Calculated properties

[LDA] polar o-HfO2 co-doped on the cation sublattice with Sr (6.25%) and Ta (12.5%), zero stress, single Hf26Ta4Sr2O64 SQS, homogeneous polarization switching via the tetragonal phase (remark: the same calculation in r2SCAN+rVV10 missed its lab check; real films switch at far lower fields): theoretical intrinsic coercivity from the steepest slope of the polarization-reversal path, forward = 11.6 MV/cm, Ec (intrinsic, max. path slope, backward) = 16.0 MV/cm
[binary-encounter-Bethe (BEB) theory on G0W0 levels//ωB97X-D3(BJ)] gaseous VO(OiPr)2, name: diisopropoxooxovanadium (remark: not checked against measurements): total electron-impact ionization cross section at 70 eV = 25.8 Å², total electron-impact ionization cross section at 100 eV = 25.6 Å², total electron-impact ionization cross section at 200 eV = 21.0 Å², total electron-impact ionization cross section at 500 eV = 12.7 Å², total electron-impact ionization cross section at 1000 eV = 7.77 Å²
[r2SCAN+rVV10 on rescaled rev-vdW-DF2 geometries] single hydrogen solute atom on a substitutional site 4.0 Å below the (110) surface of rhodium, H in a side position in the vacancy, including vacancy formation (remark: the same calculation in rev-vdW-DF2 missed its lab check on pure metals): substitution energy of H for Rh, H from gaseous ½ H2, Rh returned to solid Rh = 1.54 eV, segregation energy relative to the equivalent site 5.2 Å below the surface (negative if this site is favored) = -0.01 eV
[DD-RSH-CAM] ordered In0.5Al0.5P in No. 115, boron interstitial (B_{i}) (remark: a lower state may be missing; a further charge may be stable; this method missed its lab check): maximum stable charge state, q_max = 3 e
[PBEsol] amorphous SiO2 surface with 4.1 OH groups per nm², band of the Si-O stretch of O bonded to Hf and Si (mixed with the Si-O stretch of OH bonded to Si; the higher in wavenumber of 2 such; one mode per cell) at the reacting site after the step O-H* + (O)2Hf(C5H5)(NMe2)* → (O)3Hf(C5H5)* + HNMe2 (earlier: HfCp(NMe2)3 binds at O-H and loses NMe2 as HNMe2, then the grafted group loses NMe2 as HNMe2 to another O-H), supercell cross-section 1.5 nm² (remark: not checked against measurements; one small patch, and a learned potential made the glass; the product may have lower forms; rough, from few k-points): in-plane IR intensity per cell (x + y) = 86 km/mol
[G0W0@ωB97X-D3(BJ)//ωB97X-D3(BJ)] gaseous Ge(OH)(OtBu), name: (tert-butoxo)(hydroxo)germanium (remark: not checked against measurements): ionisation energy of occupied level 15, counted from the highest, degenerate levels grouped = 22.6 eV, ionisation energy of occupied level 16, counted from the highest, degenerate levels grouped = 25.0 eV, ionisation energy of occupied level 17, counted from the highest, degenerate levels grouped = 30.3 eV
[optB86b-vdW on r2SCAN geometries] Ti5Si3 in No. 193, substitutional bismuth on the titanium site (BiTi), lowest-energy inequivalent site, rich limits bounded by the elemental phases or spontaneous vacancy formation, competing compounds not considered (remark: not checked against measurements): heat of solution of bulk bismuth at the Ti-rich limit = 3.28 eV, heat of solution of bulk bismuth at the Si-rich limit = 2.04 eV
[LAK on r2SCAN geometries] In-Ga-Zn oxide (amorphous, 1:3:6 metal atomic ratio), In atom (bonded to 5 O; to 6 O without the defect; 2.46 Å from the defect) at an O vacancy holding one H (charge +1; as H on metal; the missing O was bonded to 3 In and 1 Zn; nearest metals In at 2.2 Å, In at 2.5 Å, Zn at 2.5 Å, In at 2.5 Å and In at 3.0 Å) (remark: such values missed their lab check, which had only other elements; a learned potential made the glass): ¹¹⁵In nuclear quadrupole coupling constant (C_Q) = -209 MHz
[r2SCAN on HSE06 geometries] baddeleyite (ZrO2), substitutional silicon on the zirconium site paired with a native oxygen interstitial (Si_{Zr}–O_{i}), charge -1, spin 1/2, about C1 symmetry, nucleus: Zr with 8 O at 2.07 to 2.40 Å, 2.26 Å from the atom with the most spin (remark: this charge is never the stable one; the isotropic part lacks core polarization; in a test radical the isotropic part was over 25% off the all-electron value): Zr-91 spin-dipolar hyperfine constant A_dip (A∥ = A_iso + 2A_dip) = 0.38 MHz
[PBEsol ΔSCF on r2SCAN+rVV10 geometries] clean (10-10)-oriented AlN surface, F atom (bonded to C, and to Al of the surface) of intact adsorbed octafluorocyclobutane, adsorption density 1.08 nm⁻² (remark: its lab check passed, but had no case like this; less sure, as electrons probably drifted into a level that the hole pulls down): binding energy Eb of the fluorine 1s level with respect to the vacuum level of the surface without adsorbates (calibrated to one measured line) = 694.23 eV
[HSE06 ΔSCF on r2SCAN geometries] In-Ga-Zn oxide (amorphous, 1:4:1 metal atomic ratio), O atom (neighbours Ga at 1.97 Å (which has 4 O), Zn at 2.00 Å (5 O), Ga at 2.04 Å (5 O), In at 2.16 Å (6 O); H at 2.25 Å; 2.25 Å from the defect) at interstitial H (charge -1; as H on metal; nearest metals Ga at 1.6 Å, Ga at 1.8 Å, Zn at 2.8 Å, Ga at 3.1 Å and In at 3.2 Å) (remark: not checked against measurements; a learned potential made the glass; usually not the lowest form at this charge; without the cell's charged background, about 0.2 eV higher per unit of positive charge): O 1s BE shift vs. mean O BE of the defect-free film = -0.34 eV
[r2SCAN on HSE06 geometries] A-type La2O3, substitutional chromium on the lanthanum site (CrLa), charge -2, spin 5/2, about C1 symmetry, nucleus: La with 7 O at 2.39 to 2.76 Å, 5.4 Å from the atom with the most spin (remark: this charge is never the stable one; the ground state is unsure): local spin population from Voronoi analysis = 0.005 electrons